DFT results

| compound | system | method | remark | isotropic ⁷³Ge hyperfine constant [MHz] | anisotropic ⁷³Ge hyperfine coupling constant b (A∥ = a + 2b) [MHz] |
|---|---|---|---|---|---|
| α-Ge | silicon-sulfur pair ($\mathrm{Si_{Ge}}$–$\mathrm{S_{Ge}}$), at the measured lattice, charge +1, spin 1/2, about Cs symmetry, nucleus: Ge with 4 Ge at 2.44 to 2.45 Å, 3.92 Å from the atom with the most spin, mean of 2 alike | DD-PBE0 on HSE06 geometries | the isotropic part lacks core polarization | -16.7 | -1.26 |